First-principles data

When B6N5P in R32 is calculated with GFN1-xTB (tight binding), the B$_0$ is 124 GPa.
When Ni4SiV3 in Pm is calculated with PET-OMat-S (machine-learned potential), the B$_0$ is 191 GPa.
We ran PET-OMAD-S (machine-learned potential) on AgCuIn in No. 160 and found that its B$_0$ is 90 GPa.
We ran SevenNet-l3i5 (machine-learned potential) on Zr$_4$PdPt$_3$Si$_4$ in No. 6 and found that its B$_0$ is 174 GPa.
When Zn2SnGeO6 in R3 is calculated with SevenNet-l3i5 (machine-learned potential), the B$_0$ is 179 GPa.
We ran rev-vdW-DF2 on boron antimonide in No. 187 and found that its B$_0$ is 48 GPa.
When Heusler MnCo$_2$Si in No. 225 is calculated with DFT (PBE), the B$_0$ is 220 GPa.
When ordered Mg$_{0.5}$Zn$_{0.5}$Br$_2$ in No. 10 is calculated with MACE-MPA-0+D3(BJ) (machine-learned potential), the B$_0$ is 24 GPa.
We ran DFT (PBEsol) on C11b Zr$_2$Pd and found that its B$_0$ is 135 GPa.
When NbTiWSi$_6$ in No. 3 is calculated with PET-OMAD-S (machine-learned potential), the B$_0$ is 170 GPa.
When ZrSiC$_2$ in No. 186 is calculated with SevenNet-l3i5 (machine-learned potential), the B$_0$ is 143 GPa.
We ran DFT (PBEsol) on zinc(II) sulfide in No. 194 and found that its B$_0$ is 98 GPa. As measured, ZnS (zincblende, F-43m) has a bulk modulus of 77.6 GPa.